DFT results

The (100) face of Cr$_2$O$_5$Ti (C2/c) was studied in r2SCAN+U, where its surface formation energy equals 1.5 J m⁻².
Within r²SCAN, the (021) face of Bi$_2$O$_5$Te (Cm) is found to have a surface formation energy of 0.4 J m⁻².
Within r²SCAN, the (101) face of magnesium ditelluride (Pnnm) is found to have a surface formation energy of 0.2 J m⁻².
The (11-20) face of As$_{37}$B$_{39}$GeTe (P3) was studied in r²SCAN (remark: may be polar), where its surface formation energy equals 1.8 J m⁻².
Within GGA-PBEsol, the (001) face of Ge$_2$Y (I4$_1$/amd) is found to have a surface formation energy of 0.8 J m⁻².
The (111) face of CoMnSi$_3$ (Pbcn) (without spin polarization) was studied in r²SCAN, where its surface formation energy equals 2.2 J m⁻².
The (111) face of HfPt$_4$S$_6$ (C2/m) was studied in r2SCAN+D4, where its surface formation energy equals 0.8 J m⁻².
Measurements on Si3N4 (phase not stated) find a mean surface energy of 1.8 J/m² (clean powder surface). Within r2SCAN+rVV10, the (100) surface of γ-Si3N4 (Fd-3m) is found to have a surface formation energy of 3.0 J m⁻².
The (310) face of In$_2$MnO$_4$ (Fd-3m) was studied in r2SCAN+U (remark: may be polar), where its surface formation energy equals 1.4 J m⁻².
The (10-11) face of CoIr$_2$S$_3$Se (R-3m) was studied in r2SCAN+rVV10, where its surface formation energy equals 1.5 J m⁻².
The (0001) face of CoSb$_3$Zr$_5$ (P6$_3$/mcm) (without spin polarization) was studied in GGA-PBEsol, where its surface formation energy equals 1.5 J m⁻².
Within r²SCAN, the (111) surface of Rh2B (P42/mnm) (remark: perhaps lowered by a distortion) is found to have a surface formation energy of 1.9 J m⁻².
The (011) face of IrOsRe$_8$ (Amm2) was studied in r²SCAN, where its surface formation energy equals 3.4 J m⁻².
Within r2SCAN+rVV10, the (0001) face of Te$_4$TlY$_2$ (R-3m) is found to have a surface formation energy of 0.2 J m⁻².
The (01-15) face of N$_5$TaTi$_4$ (R3m) was studied in r²SCAN, where its surface formation energy equals 2.2 J m⁻².
The (11-4) face of AlGe$_2$Li$_7$P$_6$ (P1) was studied in r²SCAN (remark: may be polar), where its surface formation energy equals 0.6 J m⁻².
Within r²SCAN, the (100) face of LaNaPb$_4$Se$_6$ (I4$_1$/amd) is found to have a surface formation energy of 0.2 J m⁻².
Within r²SCAN, the (010) surface of KBaBiUO7 (Imma) is found to have a surface formation energy of 0.8 J m⁻².
Within r²SCAN, the (10-10) face of BiPt$_2$Sn (P-6m2) is found to have a surface formation energy of 0.7 J m⁻².
Within r²SCAN, the (110) surface of ZnGa2GeP4 (I-42m) is found to have a surface formation energy of 0.9 J m⁻².
The (10-11) face of AsCs$_3$Te$_3$ (R3m) was studied in r2SCAN+rVV10 (remark: may be polar), where its surface formation energy equals 0.3 J m⁻².
Within r2SCAN+rVV10, the (10-1) face of CsS$_6$Sn$_4$Tl$_3$ (P2$_1$) is found to have a surface formation energy of 0.4 J m⁻².
The (103) surface of Li6Mg2ZnSi3Te12 (I-4) was studied in r²SCAN, where its surface formation energy equals 0.3 J m⁻².
The (0001) surface of CsAu3 (P-62m) (another cut) was studied in r2SCAN+rVV10, where its surface formation energy equals 0.6 J m⁻².
The (021) face of Cu$_2$H$_3$Pd$_2$ (Cmmm) was studied in GGA-PBEsol, where its surface formation energy equals 0.7 J m⁻².
The (101) face of S$_2$Sb$_2$Te (Pnma) was studied in r2SCAN+D4 (remark: perhaps lowered by a distortion), where its surface formation energy equals 0.2 J m⁻².
The (121) surface of HgGa2SiAs4 (I-4) was studied in r²SCAN, where its surface formation energy equals 0.6 J m⁻².
Within r2SCAN+rVV10, the (110) surface of Cd4Te3Se (P-43m) is found to have a surface formation energy of 0.4 J m⁻².
Within GGA-PBEsol, the (20-21) surface of MoZn2 (P63/mmc) is found to have a surface formation energy of 2.1 J m⁻².
The (101) face of AsCa$_2$LiS$_4$Y$_2$ (C2/m) was studied in r2SCAN+rVV10, where its surface formation energy equals 0.7 J m⁻².
The (112) face of AgP$_3$ (I-42d) was studied in r²SCAN (remark: may be polar), where its surface formation energy equals 0.6 J m⁻².
The (21-30) face of Mo$_3$Te$_3$Tl (P6$_3$/m) was studied in r2SCAN+rVV10, where its surface formation energy equals 0.3 J m⁻².